| crystal | symmetry | system | method | remark | result |
|---|---|---|---|---|---|
| pristine β-Ga$_{2}$O$_{3}$(010) | - | surface O atom (bonded to Ga, and to Mo of the adsorbate; 1.0 Å above the adsorbate-free surface's top heavy atom) beside reacted MoF6 (split into F4Mo (on Ga and O) and 2 × F (on Ga)), coverage 0.73 per nm² | r²SCAN on r²SCAN+rVV10 geometries | the surface is metastable, as it has a lower form; other products may be lower | net Bader charge of the oxygen atom in the ground state -0.93 e |
| alpha-Al2O3 | R-3c | La on Al's site next to La on Al's site, charge 0 | r2SCAN | - | Bader partial charge q on one oxygen atom lying 3.0 Å from the defect center -1.62 e; Bader partial charge q on one oxygen atom lying 3.1 Å from the defect center -1.62 e; Bader charge of one O atom 3.5 Å from the defect center (lower value of the 2 types at that distance) -1.67 e; Bader charge of one O atom 3.5 Å from the defect center (higher value of the 2 types at that distance) -1.58 e; q$_{Bader}$(O) averaged over 2 atoms 3.7 Å from the defect center -1.60 e; Bader partial charge q on one oxygen atom lying 4.0 Å from the defect center -1.66 e |
| hydroxylated m-HfO$_{2}$(-111) termination (per nm²: 2.3 terminal OH, 2.3 μ-OH, 2.3 H$_{2}$O) | - | surface O atom (bonded to H and 3 Hf; donating an H bond to O; 1.4 Å below the adsorbate-free surface's top heavy atom) beside reacted hexafluoroacetylacetone (enol) (split into C5HF6O2 (on Hf) and H (on O)), coverage 0.76 per nm² | r²SCAN on r²SCAN+rVV10 geometries | other products may be lower | net Bader charge of the oxygen atom in the ground state -1.38 e; Bader charge of O with the core hole (hole charge included) -0.86 e |
| α-cristobalite SiO2(101) with 4.9 single silanols per nm² | - | surface O atom (bonded to Si, and to Sb of the adsorbate; 0.4 Å below the adsorbate-free surface's top heavy atom) beside the adsorbed product of the step O-SbCl2* + Se(SiMe3)2 → O-SbCl(Se(SiMe3))* + SiMe3Cl (earlier: SbCl3 binds at O-H and loses Cl as HCl), coverage 0.61 per nm² | r²SCAN on r²SCAN+rVV10 geometries | the product may have lower forms | net Bader charge of the oxygen atom in the ground state -1.47 e |
| MgO | #225 | Ga-for-Mg substitution next to the H interstitial, charge -2 | r2SCAN | - | q$_{Bader}$(O) averaged over 3 atoms 2.1 Å from the defect center -1.62 e; q$_{Bader}$(Mg) averaged over 3 atoms 2.2 Å from the defect center 1.68 e; Bader partial charge q on one oxygen atom lying 2.9 Å from the defect center -1.66 e; q$_{Bader}$(O) averaged over 3 atoms 3.0 Å from the defect center -1.65 e; q$_{Bader}$(Mg) averaged over 4 atoms 3.1 Å from the defect center 1.67 e; Bader partial charge q on one magnesium atom lying 4.9 Å from the defect center 1.66 e |
| monoclinic ZrO2 | P21/c | Sc on Zr's site next to Si on Zr's site, charge -1 | r2SCAN | - | Bader partial charge q on one oxygen atom lying 1.2 Å from the defect center -1.47 e; Bader partial charge q on one oxygen atom lying 1.4 Å from the defect center -1.50 e; Bader partial charge q on one oxygen atom lying 2.4 Å from the defect center -1.35 e; Bader charge of one O atom 2.5 Å from the defect center (lower value of the 2 types at that distance) -1.50 e; Bader charge of one O atom 2.5 Å from the defect center (higher value of the 2 types at that distance) -1.31 e; Bader charge of one O atom 2.9 Å from the defect center (lower value of the 2 types at that distance) -1.51 e |
| hydroxylated wurtzite ZnO(0001) (5.6 bridging OH/nm²) | - | surface O atom (bonded to H and 3 Zn; 0.1 Å above the adsorbate-free surface's top heavy atom) beside intact adsorbed iPrOH, coverage 0.92 per nm² | r²SCAN on r²SCAN+rVV10 geometries | the slab has an unscreened polarization field; at best metastable, as a reacted form is lower; a bond of the surface opens | net Bader charge of the oxygen atom in the ground state -1.30 e; Bader charge of O with the core hole (hole charge included) -0.86 e |